Computed values

1. tetragonal CaPd4Si2 (space group P4_2/mnm): r²SCAN density 7.58 g/cm³, energy above competing phases 21 meV/atom, cohesive energy 4.74 eV/atom, states at Fermi level 0.51 per eV per atom
2. SrTi2As2O (space group P4/mmm): PBEsol density 5.27 g/cm³, energy above competing phases 29 meV/atom, states at Fermi level 0.58 per eV per atom
3. HfZrTi2Sb2 (space group I4mm): PBEsol density 8.51 g/cm³, energy above competing phases 3 meV/atom, states at Fermi level 0.54 per eV per atom
4. orthorhombic Sc2ZnSi3 (space group Fmmm): r²SCAN density 3.96 g/cm³, energy above competing phases 67 meV/atom, cohesive energy 4.44 eV/atom, states at Fermi level 0.20 per eV per atom
5. monoclinic MnZr2Se4 (space group C2/m): r²SCAN density 5.89 g/cm³, energy above competing phases 11 meV/atom, cohesive energy 4.92 eV/atom, states at Fermi level 0.30 per eV per atom
6. BiAlTeO6 (space group P312): r2SCAN+rVV10 density 6.87 g/cm³, energy above competing phases 2 meV/atom, cohesive energy 4.78 eV/atom
7. Ce3Pt3Sb4 (space group I-43d): r2SCAN+rVV10 density 10.58 g/cm³, energy above competing phases -25 meV/atom, cohesive energy 5.42 eV/atom
8. rhombohedral Y4Sb3 (space group R-3m), no spin: optB86b-vdW density 5.58 g/cm³, states at Fermi level 0.498 per eV per atom